Compound  Space group  Case  Theory  Remark  Result
a-InGaZnO (In:Ga:Zn = 5:1:3)  -  O atom (bonded to 3 In and 1 Ga at 1.88 to 2.42 Å), quenched sample no. 5, free of defects  HSE06 on r2SCAN geometries  such values missed their lab check; a learned potential made the glass  quadrupole coupling C_Q of ¹⁷O 3.01 MHz
hydrogen-terminated InN(000-1) surface  -  reaction CH3(g) + H* → CH4(g) (abstraction by a radical) at a surface N atom, 3/4 ML H, 1.30 nm² supercell  HSE06-D3(BJ)//r2SCAN+rVV10  not checked against measurements  adsorption energy before reaction (negative if bound) -0.26 eV; reaction energy (from the separated reactants to the separated products) 0.04 eV; reaction energy (from the separated reactants to the adsorbed products, before desorption) -0.18 eV; desorption energy of the gaseous product 0.22 eV
ScSi(010) surface reaction cyclo[C(CH3)(SiI)CHCHCHCH](ad) → cyclo[C(CH3)(Si)CHCHCHCH](ad) + I(ad) (Sc/Si-terminated, axis convention c < a < b)  -  -  optB88-vdW//rev-vdW-DF2  the same calculation in rev-vdW-DF2 missed its lab check  activation barrier from the adsorbed reactant 0.02 eV
amorphous In-Ga oxide (In:Ga = 1:5)  -  Ga atom (with a share of the trapped electrons; neighbours O at 1.84, 1.90 and 1.91 Å; nearest metal Ga at 2.47 Å; 1.73 Å from the defect) at an O vacancy (charge 0; the missing O was bonded to 3 Ga; nearest metals Ga at 1.4 Å, Ga at 1.7 Å, Ga at 2.1 Å, Ga at 3.1 Å and Ga at 3.6 Å)  r2SCAN  a learned potential made the glass  gain of s electrons in the atom's sphere (relative to the same atom without the defect) 0.08
diamond (C)  -  substitutional lithium impurity (LiC), net charge +1, S = 1 spin state, roughly trigonal (C_3v)  PBEsol on HSE06 geometries  such values missed their lab check; may be spin-contaminated; not corrected for spin contamination  zero-field splitting D (spin-spin part only) 3130 MHz; size of the zero-field splitting E (spin-spin part only) 0.00 MHz
amorphous SiO_x network with stoichiometry x = 1.5 (represented by Si44O66)  -  reaction Si-Si + HCl → Si-Cl + H-Si of one molecule with one Si-Si bond, at one 2.38 Å bond picked for a low transition state, with the attacked Si bonded to 3 O and 1 Si, and the leaving Si to 2 O and 2 Si at angles of 108°, 108° and 115° to the bond, in the product  r2SCAN+rVV10  the glass is a bond-switching model  Bader charge of the attacked Si 3.21 e; Bader charge of the leaving Si 2.47 e; Bader charge of the molecule's Cl -0.76 e; Bader charge of the transferred H -0.67 e
β-Si3N4(0001) with 6.0 NH2 and 6.0 NH per nm²  -  etch step (*N)SiF3 + PF3(g) → *N(PF2) + SiF4(g) (PF3 breaking the last Si-N back bond; once the site has reacted with 2 HF), 1.50 nm² cell  HSE06-D3(BJ)//r2SCAN+rVV10 with a ωB97M-V cluster correction  r2SCAN+rVV10 missed its lab check on barriers  activation barrier (from the adsorbed state) 2.05 eV; transition-state energy (relative to the separated reactants) 1.71 eV; reverse barrier (from an intermediate) 2.05 eV; overall barrier (largest rise from any state to a later one, desorption included) 2.05 eV
gas-phase ligand-exchange reaction RhF6 + Zn(C2H5)2 → Rh(C2H5)F5 + Zn(C2H5)F  -  -  r2SCAN-D4//ωB97X-D3(BJ)  not checked against measurements  transition-state enthalpy at 298 K (relative to the separated reactants, quartet path, step 1 of 2) -234.3 kJ/mol
Mo(211) surface carrying 8.3 adsorbed sulfur atoms per nm², with no termination before adsorption  -  0.97 nm² slab cell  r2SCAN+rVV10  a rebuilt layer, which a real surface needn't reach; r2SCAN+rVV10's magnetism here may be an artefact; this method missed its lab check on level shifts  work function 5.01 eV; change in work function from the unmodified surface 0.81 eV
V_O–2H complex near the a-Al2O3/monolayer WSe2 interface  -  within non-crystalline Al2O3, 1.7 Å from interface no. 1  r2SCAN+rVV10  one site in one model; includes a wider rearrangement of the stack; not checked against measurements  binding energy (positive if bound) relative to 2 free H atoms (charge +1 before and after) 5.21 eV; binding energy (positive if bound) relative to 2 free H atoms (Fermi level at the VBM of monolayer WSe2) 6.22 eV
V_O–2F complex near the interface of a-ZrO2 on a-SiO2  -  within non-crystalline ZrO2, 0.3 Å from interface no. 1  r2SCAN  one site in one model; a lower structure may be missing; not checked against measurements  binding energy (positive if bound) relative to 2 free F atoms (Fermi level at the VBM of amorphous ZrO2) 6.39 eV; binding energy (positive if bound) relative to 2 free F atoms (Fermi level at mid-gap of amorphous ZrO2) 10.38 eV
clean h-La2O3(0001) surface  -  ordered monolayer of the sulfonic acid C6H6O3S (R-SO3H → RSO3* + H*, R = phenyl, H* on a surface anion), coverage 3.74 molecules nm⁻², 2 per surface cell  BEEF-vdW on rev-vdW-DF2 geometries  this kind of calculation missed its lab check; such changes were mostly too negative; includes a rearrangement of the surface  change in work function on coating (the step in the vacuum level, with no band bending) -0.90 eV
HF2⁻-mediated Si–O bond scission in the SiGe model cluster SiH2(GeH3)-OH in water  -  plus 3 explicit H2O, etchant conc. 1 M, proceeding associatively  ωB97M-V/SMD//B3LYP-D4  this method missed its lab check; rough, as its top isn't a saddle  gas-phase electronic part of the Gibbs energy barrier at 25 °C -25.7 kJ/mol; continuum solvation part of the Gibbs energy barrier at 25 °C 22.4 kJ/mol; zero-point part of the Gibbs energy barrier at 25 °C 6.4 kJ/mol; thermal enthalpy part of the Gibbs energy barrier at 25 °C 0.5 kJ/mol; entropic (-TΔS) part of the Gibbs energy barrier at 25 °C 48.5 kJ/mol
alpha-quartz O2Si  P3221  sodium–aluminum complex (Na(i)–Al(Si)), charge +1, spin 1/2, about C1 symmetry, nucleus: O with 1 Si at 1.68 Å and 1 Al at 1.81 Å, with the most spin  HSE06  HSE06, which gave the structure, may spread the hole too far  isotropic ¹⁷O hyperfine coupling a -42.6 MHz; axial ¹⁷O hyperfine coupling b (A∥ = a + 2b) -101 MHz; quadrupole coupling eQVzz/h of ¹⁷O -10.1 MHz; field-gradient asymmetry η 0.71; net spin on the atom (in its Voronoi cell) 0.645 electrons; net s spin on the atom (in its PAW sphere) 0.010 electrons
amorphous Ga-Zn mixed oxide with a molar Ga-to-Zn ratio of 2:1  -  O atom (bonded to 2 Ga and 1 Zn at 1.88 to 1.90 Å), quenched sample no. 5, free of defects  HSE06 on r2SCAN geometries  such values missed their lab check; a learned potential made the glass  quadrupole coupling C_Q of ¹⁷O 5.36 MHz
near-interface Si vacancy in Si2N2O/Si(001)  -  3.5 Å into the Si from interface 1, at a site bonded to 4 Si  r2SCAN  one site in one model; one charge is only metastable; a nearby site is lower; a lower state of another sort isn't counted; a broken-symmetry spin state; the same calculation in HSE06 missed its lab check  transition level above valence band of Si (+2/+1) -0.33 eV; transition level above valence band of Si (-1/-2) 0.86 eV
saddle point for the gas-phase RhCl3 + SiH2Cl2 → RhHCl2 + SiHCl3 ligand-exchange reaction  -  triplet pathway  ωB97X-D3(BJ)  -  magnitude of the imaginary frequency 81 cm-1; Rh-Si distance (additional bond between the two reactants) 2.63 Å; Rh-Si Mayer bond order (additional bond between the two reactants) 0.38; total Hirshfeld charge on the first reactant's atoms -0.08 e; net spin population on the first reactant's atoms 2.02
amorphous In-Ga oxide (In:Ga = 1:2)  -  O atom (bonded to 2 Ga; to 1 In and 2 Ga without the defect; 3.71 Å from the defect) at an O vacancy holding two H (charge 0; as two H on metals; the missing O was bonded to 2 In and 1 Ga; nearest metals Ga at 1.9 Å, Ga at 2.7 Å, In at 2.9 Å, Ga at 3.2 Å and In at 3.3 Å)  r2SCAN  such values missed their lab check; a learned potential made the glass  quadrupole coupling C_Q of ¹⁷O 3.95 MHz; field-gradient asymmetry η 0.83
uncovered MgO(100) surface  -  reaction Si2Cl6 → SiCl3* + SiCl3* (dissociative adsorption; SiCl3 = trichlorosilyl), in-plane supercell area 1.41 nm²  r2SCAN+rVV10  -  length of the new Si-O bond in the product 1.62 Å; length of the new Si-Mg bond in the product 2.82 Å
bare W(110)  -  C atom (in C2H6In; bonded to 3 H and In; one of 2 alike) of the adsorbed product of the step InMe3 → InMe2* + Me*, coverage 0.88 per nm²  PBEsol ΔSCF on r2SCAN+rVV10 geometries  not checked against measurements; the product may have lower forms  core-level C 1s binding-energy shift (relative to C bonded to 3 H and In in gaseous InMe3, after adding the adsorbate-free surface's work function) -1.48 eV
short-circuited Mo(110)/Hf0.5Zr0.5O2(001)/Mo(110) capacitor with a polar Pca2_1 film  -  8 cation planes thick, ordered alloy, bcc Mo strained to fit the film, abrupt single-domain model, polarization counted from cubic fluorite, with W in place of the metal of the electrode's first plane at its top interface, polarized toward the top interface, at the interface that the polarization points toward  r2SCAN+rVV10  not checked against measurements  areal density of contacts from the film's Hf to the electrode's W 15.1 per nm²; shortest length of contacts from the film's Hf to the electrode's W 2.85 Å; mean length of contacts from the film's Hf to the electrode's W 3.31 Å
ZrSSe/HfSe2 heterobilayer (top/bottom) in AbC/AcB stacking, upper layer Se-Zr-S bottom to top  -  anion positions in capital letters, lowest plane first, strained to remove the lattice mismatch  HSE06-D3(BJ) on r2SCAN+rVV10 geometries  not checked against measurements  electrostatic potential step (vacuum above minus below) 100.8 mV
OH/H-terminated Ge(100)-(2×1), one of each per dimer, with all OH groups on the same side of the dimer row  -  reaction O-H* + AlMe2(OiPr) → O-AlMe(OiPr)* + CH4 (first ligand exchange), in-plane supercell area 1.28 nm²  ωB97M-V//r2SCAN+rVV10 with a CCSD(T) cluster correction  r2SCAN+rVV10 missed its lab check on barriers  activation barrier (from the adsorbed state) 1.14 eV; transition-state energy (relative to the separated reactants) -0.82 eV; reverse barrier (from the adsorbed products) 1.48 eV
gas-phase EI fragmentation pathway Sb(NCO)3 + e⁻ → [Sb(NCO)2]⁺ + NCO + 2e⁻  -  -  CCSD(T)//ωB97X-D3(BJ)  not checked against measurements  thermochemical threshold energy at 0 K 11.42 eV